Computed values

formula	case	theory	E_vac − E_VBM [eV]
r-boron nitride	atomically thin sheet, 1-layer	DFT-LDA	6.22